Calculations on MoMnCo2 (P3m1) with r2SCAN yield a largest site-resolved magnetic moment of 3.74 μ_B, a saturation magnetisation μ_0M_s of 0.00 T, a magnitude of the spin polarization at the Fermi level of 0.00 % and an energy of the lowest non-ferromagnetic order relative to the ferromagnetic state of -12 meV per magnetic atom.
With r2SCAN+U+rVV10, we obtain for CuSiO3 (No. 83) a largest site-resolved magnetic moment of 0.74 μ_B, a saturation magnetisation μ_0M_s of 0.00 T and an energy of the lowest non-ferromagnetic order relative to the ferromagnetic state of -2 meV per magnetic atom.